Calculated properties

GaN, B_Ga-V_Ga complex, charge -2, spin 1/2, about C1 symmetry, nucleus: Ga with 4 N at 1.93 to 1.99 Å, 1.99 Å from the atom with the most spin by hybrid DFT (HSE06) => quadrupole coupling eQVzz/h of ⁶⁹Ga 17.5 MHz, field-gradient asymmetry η 0.08, net spin on the atom (in its Voronoi cell) -0.007 electrons, net s spin on the atom (in its PAW sphere) -0.006 electrons, net p spin on the atom (in its PAW sphere) -0.012 electrons, net d spin on the atom (in its PAW sphere) 0.007 electrons